DFT results

Q: What does r2SCAN+rVV10 with HSE06 band edges give for CdS(0001)A (P6$_3$mc) contacted by Pt(111) (Fm-3m) (remark: this method failed a lab check: a barrier's change between two metals on one substrate)?
A: The electron barrier is 1.25 eV and the hole barrier is 0.94 eV.
Experimentally, Pt on CdS has a Schottky barrier for electrons of 1.1 eV (300 K, n-type; average where reported values spread).

Q: What does r2SCAN+rVV10 give for the interface between CuZn(110) and Ta$_2$O$_5$(111) (remark: this method failed a lab check: a work of adhesion's change between two substrates)?
A: The work of separation is 0.61 J/m², the work of adhesion (at most twice the metal's surface energy) is 0.61 J/m² and the contact angle is 128 degrees.

Task: estimate the HSE result for H as an interstitial at the interface of SiO2 on Si(111), abrupt model (1.95×10¹⁴ per cm²) (remark: another sort of site lies lower; an idealized interface; this method failed its lab check).
Answer: segregation energy (from the interior of Si) -0.37 eV and potential step from the dopant (rise of SiO2's bands against Si's) -0.03 eV

Task: estimate the HSE06 with r2SCAN's spin-orbit shift result for GeH/HfS$_2$ bilayer (remark: unreliable, as it has next to no gap).
Answer: calculated lower sheet's gap 2.007 eV and calculated upper sheet's gap 1.952 eV

Q: What does r2SCAN+rVV10 give for Sb$_2$Te(0001) (P-3m1)/Ra(110) (Im-3m)?
A: The shortest distance across is 3.38 Å and the contact potential is 1.92 eV.

Q: What does r2SCAN+rVV10 give for P-3m1 CaZn2P2(0001) on P213 OsSi(100)?
A: The work of separation is 2.02 J/m², the shortest distance across is 2.32 Å and the interface dipole is -0.45 eV.

Task: estimate the r2SCAN+rVV10 result for Pnma CaZrO3(001) on Pm-3m NiAl(110) (remark: an idealized interface; this method failed its lab check).
Answer: inverse interface capacitance with relaxed ions 0.3 m²/F and added equivalent oxide thickness with relaxed ions 0.1 Å

Task: estimate the r2SCAN+rVV10 with HSE06 band edges result for LiB$_3$O$_5$(100) (Pna2$_1$) contacted by Cr$_2$AlC(0001) (P6$_3$/mmc) (remark: this method failed a lab check: a barrier's change between two metals on one substrate).
Answer: electron barrier 2.82 eV and hole barrier 5.60 eV